Computed values

Task: estimate the MACE-MPA-0+D3(BJ) (machine-learned potential) result for I substituting for Se in Cd4SSe2Te (space group I-42m) (1 in 8).
Answer: substitution energy 0.28 eV

Q: What does LDA give for S substituting for As in KZnAs (space group P-6m2) (1 in 12) (remark: doubtful: it includes the strain energy of another functional's geometry)?
A: The substitution energy is -0.64 eV.

Q: What does r2SCAN give for a magnesium-on-scandium substitution (site 2 of 2) in YSc₂GaN₄ (space group Pm, monoclinic) (substitution level 1/8)?
A: The substitution energy is 3.75 eV.

Task: estimate the HSE06 result for Au substituting for Ni in YRh2NiSi2 (space group Imma) (1 in 6).
Answer: substitution energy 1.36 eV

Q: What does vdW-DF3-opt1 give for a silicon-on-gallium substitution (site 2 of 4) in In₂Ga₄P₅As (space group P3m1, trigonal) (substitution level 1/16) (remark: doubtful: it includes the strain energy of another functional's geometry)?
A: The substitution energy is 1.18 eV.

Task: estimate the PET-MAD-S 1.6 (machine-learned potential) result for Cu substituting for Zn (next to 2 Zn) in Sr3Zn3Ga (space group P-1) (1 in 12).
Answer: substitution energy 0.41 eV

Task: estimate the PBEsol result for a chlorine-on-oxygen substitution in Ba₂ScBiO₆ (space group R3̄, rhombohedral) (substitution level 1/18).
Answer: substitution energy 1.75 eV

Task: estimate the MACE-MPA-0 (machine-learned potential) result for a phosphorus-on-selenium substitution (site 2 of 4) in Hf₂ZrSnSe₈ (space group P2/m, monoclinic) (substitution level 1/16) (remark: doubtful: it includes the strain energy of another functional's geometry).
Answer: substitution energy 1.90 eV

Q: What does PBEsol give for Pd substituting for B in cubic BAs (space group F-43m) (1 in 27) (remark: doubtful)?
A: The substitution energy is 2.18 eV.

Task: estimate the HSE06 result for a nickel-on-copper substitution in Hf₃Cu (space group P4/mmm, tetragonal) (substitution level 1/8).
Answer: substitution energy -0.38 eV

Task: estimate the PBEsol result for W substituting for Sr in tetragonal SrTiO3 (space group I4/mcm) (1 in 8).
Answer: substitution energy 8.75 eV

Q: What does HSE06 give for Ta substituting for Pb in PbO2 (space group Pnma) (1 in 8) (remark: doubtful: it includes the strain energy of another functional's geometry)?
A: The substitution energy is -7.86 eV.

Task: estimate the PET-OMat-S (machine-learned potential) result for Co substituting for Ge (site 1 of 2) in Ge (space group P43212) (1 in 48).
Answer: substitution energy 1.57 eV

Q: What does LDA give for a calcium-on-niobium substitution in NbTe₄ (space group C2/c, monoclinic) (substitution level 1/6) (remark: doubtful: it includes the strain energy of another functional's geometry)?
A: The substitution energy is -0.82 eV.

Q: What does PBEsol give for a tantalum-on-titanium substitution in TiIrZn₂ (space group F4̄3m, cubic) (substitution level 1/8)?
A: The substitution energy is 0.62 eV.

Task: estimate the optB86b-vdW result for an arsenic-on-silicon substitution in Pt₅AgSi (space group P4/mmm, tetragonal) (substitution level 1/4) (remark: doubtful: it includes the strain energy of another functional's geometry).
Answer: substitution energy 1.49 eV

Q: What does HSE06 give for a selenium-on-sulfur substitution (site 3 of 4) in HgZn₃S₄ (space group Pm, monoclinic) (substitution level 1/16) (remark: doubtful: it includes the strain energy of another functional's geometry)?
A: The substitution energy is 0.09 eV.

Q: What does HSE06 give for Re substituting for In in In2S3 (space group R-3c) (1 in 12) (remark: doubtful: it includes the strain energy of another functional's geometry)?
A: The substitution energy is 2.24 eV.

Task: estimate the SOGGA11 result for a manganese-on-copper substitution in CuInTe₂ (space group I4̄2d, tetragonal) (substitution level 1/10) (remark: doubtful: it includes the strain energy of another functional's geometry).
Answer: substitution energy 0.43 eV

Q: What does HSE06 give for an iron-on-silicon substitution in BaSi₂ (space group P6/mmm, hexagonal) (substitution level 1/24) (remark: doubtful)?
A: The substitution energy is -0.43 eV.

Task: estimate the HSE06 result for a lead-on-gold substitution in BaAgAuS₂ (space group C2/m, monoclinic) (substitution level 1/6) (remark: doubtful: it includes the strain energy of another functional's geometry).
Answer: substitution energy 0.48 eV

Task: estimate the r2SCAN+rVV10 result for Cr substituting for V (site 1 of 4) in ZrTi3V8 (space group P3m1) (1 in 24).
Answer: substitution energy -0.12 eV

Q: What does rVV10 give for a gold-on-silver substitution in MgY₂Ag (space group Fm3̄m, cubic) (substitution level 1/8)?
A: The substitution energy is -1.06 eV.

Task: estimate the rVV10 result for a boron-on-tellurium substitution (3-fold site) in In₃Te₄ (space group R3̄m, rhombohedral) (substitution level 1/16).
Answer: substitution energy 3.35 eV